Relaxed structures from a DFT study of Al on Ga's site next to a vacancy of Ga in GaN (P63mc)

They can include metastable forms, forms that only their symmetry keeps from distorting, and reference structures, such as a clean host or a free molecule. Many lattices were held, and may come from another functional. Learned potentials proposed many of the starting structures, and made any amorphous part.

A supercell with the defect (1 Al, 34 Ga and 36 N atoms, charge -3), relaxed in r2SCAN:
71
Lattice="-7.9599 2.7574 5.1846 7.9599 -2.7574 5.1846 4.7759 8.2721 5.1846" pbc="T T T"
N -0.019 1.841 1.956
Ga 1.622 0.937 2.542
Ga -1.601 0.927 2.607
N 1.568 0.913 4.543
N -3.032 3.591 4.484
N 0.039 3.687 4.549
N 6.335 -1.833 4.551
N -1.599 0.882 4.557
N 4.794 0.91 4.556
N 3.196 3.702 4.555
Ga 3.177 1.84 5.143
Ga 4.768 -0.915 5.188
Ga -0.013 1.838 5.175
Ga 6.376 1.825 5.184
Ga -3.208 1.883 5.173
Ga -1.626 4.572 5.173
Ga 1.61 4.598 5.189
Ga 4.779 4.588 5.192
Ga 3.214 7.362 5.181
N 4.761 -0.934 7.132
N -3.181 1.829 7.139
N -0.005 1.845 7.124
N 3.178 1.836 7.11
N 6.375 1.848 7.126
N -1.584 4.596 7.139
N 1.589 4.6 7.131
N 4.791 4.588 7.134
N 7.963 4.601 7.146
N 3.187 7.348 7.142
N 6.358 7.344 7.082
N 0.006 7.355 7.144
N -4.778 4.597 7.298
Ga -3.22 3.699 7.74
Ga -4.774 6.395 7.743
Ga -1.585 0.93 7.785
Ga 1.605 0.929 7.843
Ga 4.761 0.928 7.823
Ga 7.958 0.92 7.784
Ga 0.003 3.675 7.775
Ga 3.187 3.657 7.831
Ga 6.369 3.671 7.786
Ga 9.559 3.674 7.778
Ga -1.597 6.428 7.77
Ga 1.598 6.423 7.796
Ga 4.789 6.425 7.781
Ga 7.951 6.454 7.762
Ga -0.008 9.201 7.796
N 1.421 0.773 9.686
N 0.001 3.673 9.728
N 6.386 3.679 9.738
N 9.565 3.691 9.735
N 3.185 3.839 9.68
N -1.587 6.428 9.726
N 4.803 6.442 9.73
N 7.95 6.439 9.718
N 1.564 6.46 9.745
N -3.148 9.177 9.76
N -0.057 9.214 9.753
Ga 0.049 1.815 10.356
Ga 1.626 4.561 10.361
Ga 4.745 4.562 10.361
Ga 7.962 4.603 10.371
Ga 3.192 7.328 10.367
Ga -0.012 7.375 10.372
Ga 6.364 7.368 10.372
Al -1.601 10.145 10.356
N 1.587 4.605 12.327
N 4.785 4.608 12.329
N 3.197 7.348 12.334
N 6.375 7.348 12.309
Ga 4.798 6.438 12.986

A supercell with the defect (1 Al, 34 Ga and 36 N atoms, charge -3), relaxed in HSE06:
71
Lattice="-7.9599 2.7574 5.1846 7.9599 -2.7574 5.1846 4.7759 8.2721 5.1846" pbc="T T T"
N -0.019 1.841 1.957
Ga 1.621 0.937 2.545
Ga -1.6 0.927 2.606
N 1.569 0.913 4.55
N -3.011 3.58 4.476
N 0.044 3.686 4.548
N 6.331 -1.834 4.55
N -1.596 0.879 4.556
N 4.797 0.909 4.562
N 3.196 3.703 4.562
Ga 3.178 1.84 5.143
Ga 4.767 -0.916 5.187
Ga -0.013 1.838 5.174
Ga 6.377 1.825 5.184
Ga -3.204 1.882 5.171
Ga -1.622 4.571 5.17
Ga 1.61 4.599 5.189
Ga 4.78 4.587 5.192
Ga 3.211 7.362 5.18
N 4.761 -0.937 7.131
N -3.182 1.83 7.139
N -0.008 1.846 7.124
N 3.179 1.836 7.114
N 6.378 1.849 7.125
N -1.584 4.597 7.14
N 1.586 4.601 7.131
N 4.793 4.589 7.133
N 7.964 4.601 7.146
N 3.186 7.348 7.142
N 6.358 7.345 7.087
N 0.005 7.354 7.144
N -4.778 4.597 7.328
Ga -3.219 3.698 7.744
Ga -4.774 6.396 7.747
Ga -1.586 0.929 7.784
Ga 1.602 0.927 7.84
Ga 4.764 0.927 7.82
Ga 7.958 0.92 7.784
Ga 0.002 3.675 7.774
Ga 3.187 3.659 7.828
Ga 6.369 3.671 7.785
Ga 9.559 3.674 7.776
Ga -1.597 6.428 7.769
Ga 1.598 6.423 7.795
Ga 4.788 6.425 7.78
Ga 7.951 6.454 7.76
Ga -0.008 9.2 7.794
N 1.406 0.769 9.678
N 0.002 3.673 9.728
N 6.385 3.679 9.737
N 9.563 3.691 9.734
N 3.185 3.863 9.67
N -1.586 6.428 9.726
N 4.804 6.446 9.73
N 7.95 6.439 9.718
N 1.563 6.464 9.745
N -3.154 9.173 9.758
N -0.054 9.213 9.751
Ga 0.045 1.814 10.355
Ga 1.625 4.565 10.359
Ga 4.745 4.565 10.358
Ga 7.961 4.602 10.369
Ga 3.193 7.329 10.365
Ga -0.012 7.375 10.371
Ga 6.363 7.368 10.371
Al -1.605 10.144 10.353
N 1.588 4.605 12.327
N 4.784 4.607 12.329
N 3.197 7.348 12.333
N 6.375 7.345 12.309
Ga 4.797 6.437 12.984

A supercell with the defect (1 Al, 34 Ga and 36 N atoms, charge -3), relaxed in PBEsol:
71
Lattice="-7.9599 2.7574 5.1846 7.9599 -2.7574 5.1846 4.7759 8.2721 5.1846" pbc="T T T"
N -0.019 1.842 1.955
Ga 1.622 0.939 2.545
Ga -1.6 0.927 2.607
N 1.569 0.915 4.546
N -3.027 3.588 4.483
N 0.041 3.687 4.548
N 6.333 -1.833 4.551
N -1.596 0.88 4.556
N 4.795 0.91 4.557
N 3.196 3.701 4.557
Ga 3.177 1.84 5.145
Ga 4.766 -0.915 5.188
Ga -0.014 1.838 5.175
Ga 6.376 1.826 5.184
Ga -3.204 1.881 5.172
Ga -1.624 4.571 5.172
Ga 1.611 4.598 5.19
Ga 4.779 4.587 5.192
Ga 3.211 7.362 5.181
N 4.761 -0.934 7.131
N -3.181 1.83 7.138
N -0.007 1.846 7.123
N 3.179 1.836 7.113
N 6.376 1.849 7.125
N -1.585 4.596 7.139
N 1.588 4.6 7.131
N 4.792 4.589 7.133
N 7.964 4.601 7.145
N 3.187 7.348 7.141
N 6.358 7.345 7.089
N 0.006 7.354 7.144
N -4.778 4.597 7.298
Ga -3.221 3.699 7.741
Ga -4.773 6.394 7.745
Ga -1.585 0.929 7.785
Ga 1.602 0.93 7.84
Ga 4.764 0.927 7.822
Ga 7.958 0.92 7.785
Ga 0.001 3.676 7.775
Ga 3.188 3.659 7.831
Ga 6.37 3.672 7.786
Ga 9.559 3.674 7.777
Ga -1.597 6.428 7.77
Ga 1.599 6.423 7.796
Ga 4.788 6.425 7.783
Ga 7.952 6.454 7.763
Ga -0.007 9.2 7.795
N 1.417 0.782 9.682
N 0.001 3.675 9.728
N 6.385 3.678 9.738
N 9.563 3.691 9.734
N 3.185 3.842 9.678
N -1.586 6.429 9.725
N 4.804 6.443 9.731
N 7.949 6.439 9.719
N 1.564 6.461 9.745
N -3.154 9.174 9.757
N -0.051 9.212 9.75
Ga 0.044 1.817 10.356
Ga 1.626 4.562 10.36
Ga 4.745 4.562 10.36
Ga 7.961 4.602 10.371
Ga 3.193 7.327 10.367
Ga -0.011 7.374 10.371
Ga 6.363 7.369 10.372
Al -1.602 10.147 10.355
N 1.588 4.604 12.326
N 4.784 4.607 12.328
N 3.197 7.348 12.333
N 6.375 7.347 12.31
Ga 4.797 6.437 12.985

A supercell with the defect (1 Al, 34 Ga and 36 N atoms, charge -3), relaxed in RPBE:
71
Lattice="-7.9599 2.7574 5.1846 7.9599 -2.7574 5.1846 4.7759 8.2721 5.1846" pbc="T T T"
N -0.018 1.842 1.956
Ga 1.63 0.941 2.53
Ga -1.6 0.929 2.607
N 1.57 0.915 4.534
N 4.791 0.913 4.549
N -3.084 3.622 4.506
N 3.195 3.7 4.549
N 6.341 -1.83 4.552
N -1.604 0.888 4.558
N 0.032 3.688 4.551
Ga 3.176 1.84 5.146
Ga 4.769 -0.912 5.187
Ga -0.013 1.837 5.174
Ga 6.374 1.823 5.184
Ga -3.214 1.895 5.172
Ga -1.637 4.571 5.172
Ga 1.609 4.596 5.189
Ga 4.778 4.588 5.191
Ga 3.216 7.364 5.182
N 4.762 -0.929 7.134
N -3.18 1.83 7.138
N 0.001 1.842 7.126
N 3.178 1.836 7.109
N 6.371 1.846 7.128
N -1.584 4.596 7.139
N 1.592 4.597 7.134
N 4.787 4.587 7.136
N 7.964 4.6 7.147
N 3.187 7.35 7.143
N 6.359 7.343 7.079
N 0.007 7.355 7.146
N -4.777 4.598 7.232
Ga -3.228 3.703 7.732
Ga -4.774 6.387 7.735
Ga -1.584 0.931 7.785
Ga 4.757 0.931 7.833
Ga 7.956 0.92 7.784
Ga 0.001 3.675 7.775
Ga 3.187 3.651 7.842
Ga 6.369 3.671 7.787
Ga 9.561 3.673 7.778
Ga -1.597 6.428 7.77
Ga 1.6 6.422 7.796
Ga 4.79 6.426 7.78
Ga 7.952 6.454 7.761
Ga -0.007 9.201 7.797
Ga 1.61 0.931 7.855
N 1.467 0.795 9.708
N 0.002 3.673 9.729
N 6.385 3.679 9.739
N 9.567 3.691 9.736
N 3.185 3.779 9.702
N -1.586 6.427 9.727
N 4.799 6.438 9.731
N 7.951 6.439 9.719
N 1.567 6.453 9.747
N -3.142 9.183 9.762
N -0.057 9.214 9.755
Ga 0.06 1.813 10.356
Ga 1.632 4.552 10.36
Ga 4.738 4.553 10.36
Ga 7.962 4.602 10.372
Ga 3.191 7.33 10.368
Ga -0.01 7.373 10.372
Ga 6.363 7.369 10.37
Al -1.597 10.15 10.356
N 1.587 4.604 12.327
N 4.784 4.609 12.329
N 3.198 7.349 12.334
N 6.376 7.352 12.311
Ga 4.8 6.439 12.986
